Calculated properties

- solid Si4O4Cl8 (SMILES Cl[Si]1(Cl)O[Si](Cl)(Cl)O[Si](Cl)(Cl)O[Si](Cl)(Cl)O1), P1̄ phase, molecular solid, 1 formula unit in each primitive cell: rev-vdW-DF2 (remark: this method missed its lab check on differences between like compounds) zero-point energy change on sublimation -2.1 kJ/mol
- solid Cu(C8H5F3NO)2 (C8H5F3NO has SMILES [O-]C(=Cc1ccccn1)C(F)(F)F), crystal of discrete molecules packed in P1̄, 2 f.u. in the primitive cell: rev-vdW-DF2 (remark: this method missed its lab check on differences between like compounds) zero-point energy change on sublimation -3.0 kJ/mol